DFT results

transition-state theory on r2SCAN+rVV10 gives a single Sn adatom at a densely packed step edge of Au(100) (remark: this method missed its lab check on barriers) a k_terrace per path for hopping (T = 25 °C) of 0.53 s⁻¹, a k_terrace per path for hopping (T = 100 °C) of 180 s⁻¹, a k_terrace per path for hopping (T = 250 °C) of 140000 s⁻¹ and a k_terrace per path for hopping (T = 400 °C) of 5.6e+06 s⁻¹.
transition-state theory on RPBE with r2SCAN+rVV10's prefactor predicts that a single Ag adatom at a B step (with a triangular microfacet) of Zn(0001) (remark: the same calculation in r2SCAN+rVV10 missed its lab check on barriers; only a scale, as the barrier is under 3 kT) has a k_terrace per path for hopping (T = 25 °C) of 6.2e+11 s⁻¹, a k_terrace per path for hopping (T = 100 °C) of 7.2e+11 s⁻¹, a k_terrace per path for hopping (T = 250 °C) of 8.4e+11 s⁻¹ and a k_terrace per path for hopping (T = 400 °C) of 9.2e+11 s⁻¹.